First-principles data

| compound | space group | case | theory | result |
|---|---|---|---|---|
| Ga2AlAsSb2 | Imm2, orthorhombic | (001) in-plane biaxial strain of -2% | PET-MAD-S 1.6 (machine-learned potential) | strain energy per atom 5.933 meV atom⁻¹; average in-plane normal stress (+ tensile, − compressive) -1.829 GPa |
| Al6MoO12 | R-3, rhombohedral | [11-20]–[1-100] shear strain: +1.12% | r2SCAN | strain energy per atom 0.473 meV atom⁻¹; shear stress 1.504 GPa |
| ordered Sc0.8Al0.2N | Immm, orthorhombic | (001) in-plane biaxial strain of +1.5% | WC | strain energy per atom 7.340 meV atom⁻¹; average in-plane normal stress (+ tensile, − compressive) 7.149 GPa |
| CuSnO2 | P4mm, tetragonal | (001) in-plane biaxial strain of -1.5% | rev-vdW-DF2 | strain energy per atom 3.332 meV atom⁻¹; average in-plane normal stress (+ tensile, − compressive) -2.078 GPa |